## Ti-doped 4H-SiC (P6₃mc, 3.0×10²¹ cm⁻³, 6.25% of C sites substituted), periodic array of neutral dopants, site beside 4 Si (quasi-cubic), at the undoped r2SCAN lattice, site symmetry m, no spin-orbit coupling
LAK on r2SCAN geometries results
remark: not checked against measurements; the structure may be peculiar to so small a cell
calculated mean energy of the third-lowest impurity band in the gap (above the valence band edge): 2.37 eV
calculated bottom of the third-lowest impurity band in the gap (above the valence band edge): 1.95 eV
calculated top of the third-lowest impurity band in the gap (above the valence band edge): 2.74 eV
filling of the third-lowest impurity band in the gap: 100 %
share on Ti of the third-lowest impurity band in the gap: 56 %
share on Ti's neighbors of the third-lowest impurity band in the gap: 20 %